We ran harmonic transition-state theory on rev-vdW-DF2 on Ti(CH3)Cl(ads) → TiCl(ads) + CH3(ads) on the Al-terminated (110) surface of Al3Ti at an Al(CH3) precoverage of 5.7 nm⁻² (1.4 nm² surface supercell) (remark: this method missed its lab check on clean surfaces' barriers; the layer has a lower arrangement that the search missed; the saddle has no imaginary mode on a rigid slab; the search may have missed a lower arrangement of the layer) and found that its log10 of the forward rate coefficient in s⁻¹ at 200 °C is 5.5, its log10 of the forward rate coefficient in s⁻¹ at 300 °C is 6.8 and its log10 of the forward rate coefficient in s⁻¹ at 400 °C is 7.7.
When the reaction Ru(cyclo[C(CHCH3)CHCHCHCH])(EtCp)* → Ru(EtCp)* + cyclo[C(CHCH3)CHCHCHCH]* on Ru(10-11) is calculated with harmonic transition-state theory on optB88-vdW//rev-vdW-DF2 (remark: the same calculation in rev-vdW-DF2 missed its lab check on barriers; an adsorbate's ring lies on the surface, and has nearly left its metal; close to its periodic image, so may depend on the cell's size; no saddle, and the path may rise further), the log10 of the forward rate coefficient in s⁻¹ at 200 °C is 1.0, the log10 of the forward rate coefficient in s⁻¹ at 300 °C is 3.3 and the log10 of the forward rate coefficient in s⁻¹ at 400 °C is 4.8.
We ran harmonic transition-state theory on optB88-vdW//rev-vdW-DF2 on the decomposition of surface-bound HCOOH to surface-bound COOH and H on Rh(111) with 3.0 coadsorbed PF3 per nm² (1.01 nm² surface supercell) (remark: the same calculation in rev-vdW-DF2 missed its lab check on clean surfaces' barriers) and found that its log10 of the forward rate coefficient in s⁻¹ at 200 °C is 8.1, its log10 of the forward rate coefficient in s⁻¹ at 300 °C is 8.9, its log10 of the forward rate coefficient in s⁻¹ at 400 °C is 9.4 and its log10 of the reverse rate constant in s⁻¹ at 300 °C, per site at unit coverages is 4.3.
When the reaction Ru(C6H6)(chd)* → Ru(chd)* + C6H6* on Al-terminated RuAl(100) precovered with 4.3 C2H5 per nm² (1.61 nm² cell, chd: 1,3-cyclohexadiene) is calculated with harmonic transition-state theory on RPBE//rev-vdW-DF2 (remark: the barrier may be too high, as the path starts above the reactants' lowest state; the saddle has no imaginary mode on a rigid slab; may be too fast, as any rise to the separated fragments isn't counted; the reactant is unbound in this method, so this means little), the log10 of the forward rate coefficient in s⁻¹ at 200 °C is -18.0, the log10 of the forward rate coefficient in s⁻¹ at 300 °C is -12.8 and the log10 of the forward rate coefficient in s⁻¹ at 400 °C is -9.2.
We ran harmonic transition-state theory on optB88-vdW//rev-vdW-DF2 on the reaction Ni(iPr-dad)2* → Ni(CH3CH(CH3)NCHCHNC(CH3)CH3)(iPr-dad)* + H* on Ni/Si-terminated NiSi(111) precovered with 0.6 iPr-dad per nm² (1.54 nm² cell, iPr-dad: 1,4-diisopropyl-1,4-diazabutadiene) (remark: the same calculation in rev-vdW-DF2 missed its lab check on clean surfaces' barriers; the layer rearranges into a higher form than its reference, and a lower one may exist; may be too fast, as any rise to the separated fragments isn't counted) and found that its log10 of the forward rate coefficient in s⁻¹ at 200 °C is 6.7, its log10 of the forward rate coefficient in s⁻¹ at 300 °C is 8.1 and its log10 of the forward rate coefficient in s⁻¹ at 400 °C is 9.0.
When the step Si2H6* + I* → SiH3SiH2* + HI* on Si-terminated NbSi2(10-12) at a pre-existing I coverage of 5.2 per nm² (1.53 nm² surface supercell) is calculated with harmonic transition-state theory on optB88-vdW//rev-vdW-DF2 (remark: the same calculation in rev-vdW-DF2 missed its lab check on clean surfaces' barriers; the surface itself rearranges; an adsorbed state may be short-lived; the barrier may be too high, as the path starts above the reactants' lowest state; the layer rearranges into a higher form than its reference, and a lower one may exist), the log₁₀(k_1/s⁻¹), forward step, per site with θ = 1 for each adsorbed reactant, T = 200 °C is -24.1, the log₁₀(k_1/s⁻¹), forward step, per site with θ = 1 for each adsorbed reactant, T = 300 °C is -17.8 and the log₁₀(k_1/s⁻¹), forward step, per site with θ = 1 for each adsorbed reactant, T = 400 °C is -13.4.
We ran harmonic transition-state theory on optB88-vdW//rev-vdW-DF2 on the elementary step Ir(acac)3* → Ir(CH3C(O)CC(CH3)O)(acac)2* + H* on Ir(111) with 3.7 CO nm⁻² preadsorbed (1.61 nm² cell, acac: acetylacetonate) (remark: the same calculation in rev-vdW-DF2 missed its lab check on clean surfaces' barriers; may be too fast, as any rise to the separated fragments isn't counted) and found that its log10 of the forward rate coefficient in s⁻¹ at 200 °C is 7.5, its log10 of the forward rate coefficient in s⁻¹ at 300 °C is 8.5 and its log10 of the forward rate coefficient in s⁻¹ at 400 °C is 9.3.
We ran harmonic transition-state theory on rev-vdW-DF2 on the reaction SiH3CH3* → CH3* + SiH3* on Si-terminated tetragonal MoSi2(112) precovered with 3.6 (Cp) per nm² (1.65 nm² surface supercell) (remark: this method missed its lab check on clean surfaces' barriers; the barrier may be too high, as the path starts above the reactants' lowest state; the layer rearranges into a higher form than its reference, and a lower one may exist; the search may have missed a lower arrangement of the layer) and found that its log10 of the forward rate coefficient in s⁻¹ at 200 °C is -15.2, its log10 of the forward rate coefficient in s⁻¹ at 300 °C is -10.7, its log10 of the forward rate coefficient in s⁻¹ at 400 °C is -7.4 and its log10 of the reactive sticking coefficient at 300 °C, neglecting site blocking by the layer is -23.5.
When the reaction Ni(CH2CHCH2)(Cp)* → Ni(CH2CHCH2)* + (Cp)* on Ni-terminated δ-Ni2Si(100) (axes b < a < c) precovered with 22.9 Ni per nm² (1.05 nm² surface supercell) is calculated with harmonic transition-state theory on r2SCAN+rVV10//rev-vdW-DF2 (remark: the same calculation in rev-vdW-DF2 missed its lab check on clean surfaces' barriers; may include the slab's own magnetism; an adsorbate's ring lies on the surface, and has nearly left its metal; an adsorbed state may be short-lived; the program warned about an electronic state; may be too fast, as any rise to the separated fragments isn't counted), the log10 of the forward rate coefficient in s⁻¹ at 200 °C is 11.0, the log10 of the forward rate coefficient in s⁻¹ at 300 °C is 11.2 and the log10 of the forward rate coefficient in s⁻¹ at 400 °C is 11.3.
When the reaction Sc(N(CH3)2)3* + H* → Sc(N(CH3)2)2* + HN(CH3)2* on Sc/Si-terminated ScSi(010) (axes c < a < b) is calculated with harmonic transition-state theory on optB88-vdW//rev-vdW-DF2 (remark: the same calculation in rev-vdW-DF2 missed its lab check on barriers; the saddle is only one stage's, and another may be higher; DFT didn't follow the whole path), the log₁₀(k_1/s⁻¹), forward step, per site with θ = 1 for each adsorbed reactant, T = 200 °C is -8.7, the log₁₀(k_1/s⁻¹), forward step, per site with θ = 1 for each adsorbed reactant, T = 300 °C is -5.0, the log₁₀(k_1/s⁻¹), forward step, per site with θ = 1 for each adsorbed reactant, T = 400 °C is -2.3 and the log10 of the reverse rate constant in s⁻¹ at 300 °C, per site at unit coverages is 7.3.
When the reaction TiCpCl3* + SiCl3* → TiCpCl2* + SiCl4* on Si/Ti-terminated C54-TiSi2(131) (axes a < b < c) is calculated with harmonic transition-state theory on rev-vdW-DF2 (remark: this method missed its lab check on barriers; only an estimate, as no saddle converged), the log₁₀(k_1/s⁻¹), forward step, per site with θ = 1 for each adsorbed reactant, T = 200 °C is 1.5, the log₁₀(k_1/s⁻¹), forward step, per site with θ = 1 for each adsorbed reactant, T = 300 °C is 3.6, the log₁₀(k_1/s⁻¹), forward step, per site with θ = 1 for each adsorbed reactant, T = 400 °C is 5.0 and the log10 of the reverse rate constant in s⁻¹ at 300 °C, per site at unit coverages is 13.1.
We ran harmonic transition-state theory on optB88-vdW//rev-vdW-DF2 on the decomposition of IrCl(CO)3* to IrCl(CO)2* + CO* on H-covered Al/Ir-terminated IrAl(110) at 7.8 H/nm² (1.02 nm² surface supercell) (remark: the same calculation in rev-vdW-DF2 missed its lab check on clean surfaces' barriers; a bond is so stretched that an adsorbate may be little more than its pieces; an adsorbed state may be short-lived; the layer rearranges into a higher form than its reference, and a lower one may exist; may be too fast, as any rise to the separated fragments isn't counted; further bonds break past the saddle) and found that its log10 of the forward rate coefficient in s⁻¹ at 200 °C is 7.9, its log10 of the forward rate coefficient in s⁻¹ at 300 °C is 8.6 and its log10 of the forward rate coefficient in s⁻¹ at 400 °C is 9.2.
We ran harmonic transition-state theory on optB88-vdW//rev-vdW-DF2 on the reaction Ni(iPr-dad)2* → Ni(iPr-dad)* + iPr-dad* on Ni(111) (iPr-dad: 1,4-diisopropyl-1,4-diazabutadiene) (remark: the same calculation in rev-vdW-DF2 missed its lab check on barriers; the barrier may be far too high, as the path may not begin at the reactant's lowest pose; DFT didn't follow the whole path) and found that its log10 of the forward rate coefficient in s⁻¹ at 200 °C is -2.6, its log10 of the forward rate coefficient in s⁻¹ at 300 °C is 0.4, its log10 of the forward rate coefficient in s⁻¹ at 400 °C is 2.6, its log10 of the reverse rate constant in s⁻¹ at 300 °C, per site at unit coverages is -7.4 and its base-10 logarithm of the reactive sticking coefficient at 300 °C is 0.0.
We ran harmonic transition-state theory on optB88-vdW//rev-vdW-DF2 on the reaction NH3* + F* → NH2* + HF* on Al-terminated Ni2Al3(10-11) (remark: the same calculation in rev-vdW-DF2 missed its lab check on barriers; a lower minimum lies just before the saddle) and found that its log₁₀(k_1/s⁻¹), forward step, per site with θ = 1 for each adsorbed reactant, T = 200 °C is -3.5, its log₁₀(k_1/s⁻¹), forward step, per site with θ = 1 for each adsorbed reactant, T = 300 °C is -0.8 and its log₁₀(k_1/s⁻¹), forward step, per site with θ = 1 for each adsorbed reactant, T = 400 °C is 1.1.
When the dissociation of adsorbed SiH3CH3 into adsorbed CH3 and SiH3 on the Co/Si-terminated CoSi(100) surface bearing 2.6 acetylacetonate (acac) per nm² (1.56 nm² cell, acac: acetylacetonate) is calculated with harmonic transition-state theory on rev-vdW-DF2 (remark: this method missed its lab check on clean surfaces' barriers; no saddle, and the path may rise further), the log10 of the forward rate coefficient in s⁻¹ at 200 °C is -1.5, the log10 of the forward rate coefficient in s⁻¹ at 300 °C is 0.5, the log10 of the forward rate coefficient in s⁻¹ at 400 °C is 1.9, the log10 of the reverse rate constant in s⁻¹ at 300 °C, per site at unit coverages is 8.3 and the log10 of the reactive sticking coefficient at 300 °C, neglecting site blocking by the layer is -11.8.
When the decomposition of surface-bound MoOCl4 to surface-bound MoCl4 and O on Mo(321) with 7.2 coadsorbed CO per nm² (1.11 nm² surface supercell) is calculated with harmonic transition-state theory on RPBE//rev-vdW-DF2 (remark: the layer rearranges into a higher form than its reference, and a lower one may exist; it may split as it lands; the saddle has no imaginary mode on a rigid slab; may be too fast, as any rise to the separated fragments isn't counted; further bonds break past the saddle), the log10 of the forward rate coefficient in s⁻¹ at 200 °C is 10.2, the log10 of the forward rate coefficient in s⁻¹ at 300 °C is 10.6 and the log10 of the forward rate coefficient in s⁻¹ at 400 °C is 10.9.
When the reaction NiCp(NO)* → Ni(Cp)* + NO* on Al/Ni-terminated NiAl(110) precovered with 4.3 C2H5 per nm² (0.94 nm² surface supercell) is calculated with harmonic transition-state theory on RPBE//rev-vdW-DF2 (remark: the layer rearranges into a higher form than its reference, and a lower one may exist; the barrier may be too high, as the path starts above the reactants' lowest state; may be too fast, as any rise to the separated fragments isn't counted; the reactant is unbound in this method, so this means little), the log10 of the forward rate coefficient in s⁻¹ at 200 °C is 5.0, the log10 of the forward rate coefficient in s⁻¹ at 300 °C is 6.5 and the log10 of the forward rate coefficient in s⁻¹ at 400 °C is 7.5.
When the reaction SiCHCH2* → CH2CH* + Si* on Al/Cu-terminated η2-CuAl(001) (axes b < c < a) is calculated with harmonic transition-state theory on r2SCAN+rVV10//rev-vdW-DF2 (remark: the same calculation in rev-vdW-DF2 missed its lab check on barriers), the log10 of the forward rate coefficient in s⁻¹ at 200 °C is 7.0, the log10 of the forward rate coefficient in s⁻¹ at 300 °C is 8.1, the log10 of the forward rate coefficient in s⁻¹ at 400 °C is 8.9 and the log10 of the reverse rate constant in s⁻¹ at 300 °C, per site at unit coverages is 7.8.
We ran harmonic transition-state theory on r2SCAN+rVV10//rev-vdW-DF2 on the reaction TaCl* → Ta* + Cl* on Al-terminated Al3Ta(110) precovered with 2.9 I per nm² (1.4 nm² cell) (remark: the same calculation in rev-vdW-DF2 missed its lab check on clean surfaces' barriers; an adsorbed state may be short-lived) and found that its log10 of the forward rate coefficient in s⁻¹ at 200 °C is 7.8, its log10 of the forward rate coefficient in s⁻¹ at 300 °C is 8.6, its log10 of the forward rate coefficient in s⁻¹ at 400 °C is 9.1 and its log10 of the reverse rate constant in s⁻¹ at 300 °C, per site at unit coverages is 10.4.
When CH3C(CH3)OH* dissociation to CH3C(CH3)O* + H* at the (111) surface of platinum is calculated with harmonic transition-state theory on RPBE//rev-vdW-DF2, the log10 of the forward rate coefficient in s⁻¹ at 200 °C is 4.1, the log10 of the forward rate coefficient in s⁻¹ at 300 °C is 5.5, the log10 of the forward rate coefficient in s⁻¹ at 400 °C is 6.5 and the log10 of the reverse rate constant in s⁻¹ at 300 °C, per site at unit coverages is 2.2.
We ran harmonic transition-state theory on r2SCAN+rVV10//rev-vdW-DF2 on the reaction Ta(NH3)(Cp)* → Ta(NH3)* + (Cp)* on N-terminated ε-TaN(10-11) (remark: the same calculation in rev-vdW-DF2 missed its lab check on barriers; the barrier may be far too high, as the path may not begin at the reactant's lowest pose; DFT didn't follow the whole path) and found that its log10 of the forward rate coefficient in s⁻¹ at 200 °C is -2.8, its log10 of the forward rate coefficient in s⁻¹ at 300 °C is 0.4, its log10 of the forward rate coefficient in s⁻¹ at 400 °C is 2.6 and its log10 of the reverse rate constant in s⁻¹ at 300 °C, per site at unit coverages is 6.1.
We ran harmonic transition-state theory on r2SCAN+rVV10//rev-vdW-DF2 on the reaction Al(N(CH3)2)(C2H5)* → Al(N(CH3)2)* + C2H5* on Al-terminated D023-ZrAl3(110) (remark: the same calculation in rev-vdW-DF2 missed its lab check on barriers) and found that its log10 of the forward rate coefficient in s⁻¹ at 200 °C is 4.6, its log10 of the forward rate coefficient in s⁻¹ at 300 °C is 6.0, its log10 of the forward rate coefficient in s⁻¹ at 400 °C is 7.0 and its log10 of the reverse rate constant in s⁻¹ at 300 °C, per site at unit coverages is 11.3.
We ran harmonic transition-state theory on rev-vdW-DF2 on the elementary step HfBr4(ads) + SiH3(ads) → HfBr3(ads) + SiH3Br(ads) on Si-terminated HfSi(210) (b < c < a axis setting) (remark: this method missed its lab check on barriers; close to its periodic image, so may depend on the cell's size; a lower minimum lies just before the saddle) and found that its log₁₀(k_1/s⁻¹), forward step, per site with θ = 1 for each adsorbed reactant, T = 200 °C is -1.8, its log₁₀(k_1/s⁻¹), forward step, per site with θ = 1 for each adsorbed reactant, T = 300 °C is 0.8 and its log₁₀(k_1/s⁻¹), forward step, per site with θ = 1 for each adsorbed reactant, T = 400 °C is 2.7.
When Hf(NH2)(HI)I3* dissociation into Hf(NH2)I3* and HI* on the Hf/N-terminated HfN(100) surface is calculated with harmonic transition-state theory on r2SCAN+rVV10//rev-vdW-DF2 (remark: the same calculation in rev-vdW-DF2 missed its lab check on barriers; freeing the products takes more than this barrier; only an estimate, as no saddle converged; a reactant or product has no intact minimum), the log10 of the forward rate coefficient in s⁻¹ at 200 °C is 10.4, the log10 of the forward rate coefficient in s⁻¹ at 300 °C is 10.7 and the log10 of the forward rate coefficient in s⁻¹ at 400 °C is 11.0.
We ran harmonic transition-state theory on r2SCAN+rVV10//rev-vdW-DF2 on the CuAl2(001) surface reaction CH2N* → HCN* + H* (θ phase, Al-terminated slab, 8.2 at./nm² of preadsorbed N) (1.46 nm² surface supercell) (remark: the same calculation in rev-vdW-DF2 missed its lab check on clean surfaces' barriers; the surface itself rearranges; the layer rearranges into a higher form than its reference, and a lower one may exist; the layer has a lower arrangement that the search missed; the search may have missed a lower arrangement of the layer; may include a further rebuilding of the surface) and found that its log10 of the forward rate coefficient in s⁻¹ at 200 °C is 4.4, its log10 of the forward rate coefficient in s⁻¹ at 300 °C is 6.0 and its log10 of the forward rate coefficient in s⁻¹ at 400 °C is 7.0.
We ran harmonic transition-state theory on RPBE//rev-vdW-DF2 on the surface reaction Mo(NH3)P(PF3)4(ads) → Mo(NH3)(PF3)4(ads) + P(ads) on the Mo/N-terminated (001) plane of β-Mo2N and found that its log10 of the forward rate coefficient in s⁻¹ at 200 °C is 3.2, its log10 of the forward rate coefficient in s⁻¹ at 300 °C is 4.9, its log10 of the forward rate coefficient in s⁻¹ at 400 °C is 6.0 and its log10 of the reverse rate constant in s⁻¹ at 300 °C, per site at unit coverages is 6.4.
When the reaction SiH2Br2* → SiH2Br* + Br* on Si-terminated ZrSi2(021) (axes c < a < b) is calculated with harmonic transition-state theory on rev-vdW-DF2 (remark: this method missed its lab check on barriers; the saddle is mainly another motion than the bond's breaking), the log10 of the forward rate coefficient in s⁻¹ at 200 °C is 10.5, the log10 of the forward rate coefficient in s⁻¹ at 300 °C is 10.8, the log10 of the forward rate coefficient in s⁻¹ at 400 °C is 11.1, the log10 of the reverse rate constant in s⁻¹ at 300 °C, per site at unit coverages is -3.7 and the base-10 logarithm of the reactive sticking coefficient at 300 °C is -1.5.
When the reaction Pt(CH3)2(CO)2* → Pt(CH2)(CH3)(CO)2* + H* on Si-terminated PtSi(011) (axes b < a < c) precovered with 2.5 H per nm² (1.58 nm² surface supercell) is calculated with harmonic transition-state theory on rev-vdW-DF2 (remark: this method missed its lab check on clean surfaces' barriers; it may split as it lands; may be too fast, as any rise to the separated fragments isn't counted), the log10 of the forward rate coefficient in s⁻¹ at 200 °C is -0.1, the log10 of the forward rate coefficient in s⁻¹ at 300 °C is 2.1 and the log10 of the forward rate coefficient in s⁻¹ at 400 °C is 3.6.
We ran harmonic transition-state theory on r2SCAN+rVV10//rev-vdW-DF2 on the dissociation of adsorbed MoO2 into adsorbed MoO and adsorbed O on the Si-terminated (110) surface of Mo3Si precovered with 11.8 O per nm² (1.35 nm² surface supercell) (remark: the same calculation in rev-vdW-DF2 missed its lab check on clean surfaces' barriers; the surface itself rearranges; the layer rearranges into a higher form than its reference, and a lower one may exist; the layer has a lower arrangement that the search missed) and found that its log10 of the forward rate coefficient in s⁻¹ at 200 °C is -1.4, its log10 of the forward rate coefficient in s⁻¹ at 300 °C is 1.1 and its log10 of the forward rate coefficient in s⁻¹ at 400 °C is 2.8.
We ran harmonic transition-state theory on rev-vdW-DF2 on the reaction Ti(N(CH3)2)2Cl2* → Ti(N(CH3)2)Cl2* + N(CH3)2* on Si/Ti-terminated Ti5Si3(0001) (remark: this method missed its lab check on barriers; the program warned about an electronic state; the barrier may be far too high, as the path may not begin at the reactant's lowest pose; it probably has a faster way to split) and found that its log10 of the forward rate coefficient in s⁻¹ at 200 °C is 7.6, its log10 of the forward rate coefficient in s⁻¹ at 300 °C is 8.5, its log10 of the forward rate coefficient in s⁻¹ at 400 °C is 9.2, its log10 of the reverse rate constant in s⁻¹ at 300 °C, per site at unit coverages is -1.0 and its base-10 logarithm of the reactive sticking coefficient at 300 °C is 0.0.
We ran harmonic transition-state theory on RPBE//rev-vdW-DF2 on splitting of RhCl3* into RhCl2* and Cl* on Si-terminated RhSi(011) in the MnP structure type, indexed with b < a < c, precovered by 12.6 Si per square nanometre (1.58 nm² surface supercell) (remark: the surface itself rearranges; the layer rearranges into a higher form than its reference, and a lower one may exist; it may split as it lands; the search may have missed a lower arrangement of the layer; only an estimate, as no saddle converged; may be too fast, as any rise to the separated fragments isn't counted) and found that its log10 of the forward rate coefficient in s⁻¹ at 200 °C is 7.4, its log10 of the forward rate coefficient in s⁻¹ at 300 °C is 8.2 and its log10 of the forward rate coefficient in s⁻¹ at 400 °C is 8.8.
When H2* → 2 H* on Si-terminated tetragonal WSi2(112) with 7.2 F atoms per nm² preadsorbed (1.24 nm² surface supercell) is calculated with harmonic transition-state theory on r2SCAN+rVV10//rev-vdW-DF2 (remark: the same calculation in rev-vdW-DF2 missed its lab check on clean surfaces' barriers; the surface itself rearranges; may include a further rebuilding of the surface), the log10 of the forward rate coefficient in s⁻¹ at 200 °C is 1.1, the log10 of the forward rate coefficient in s⁻¹ at 300 °C is 2.7, the log10 of the forward rate coefficient in s⁻¹ at 400 °C is 3.7, the log10 of the reverse rate constant in s⁻¹ at 300 °C, per site at unit coverages is -0.9 and the log10 of the reactive sticking coefficient at 300 °C, neglecting site blocking by the layer is -9.3.